First-principles data

Formula; Case; Theory; Remark; ΔH(298 K) relative to separated reactants [kJ mol⁻¹]
reactant complex of the gas-phase ligand exchange Ir(C2H4)2Cp + AlH3 → IrH(C2H4)2 + AlH2Cp; singlet; ωB97M-V//ωB97X-D3(BJ); not checked against measurements; -81.4
prereaction complex for the ligand exchange Si(OCH3)4(g) + Al(CH3)3(g) → Si(CH3)(OCH3)3(g) + Al(CH3O)(CH3)2(g); singlet; r2SCAN-D4//ωB97X-D3(BJ); not checked against measurements; -76.8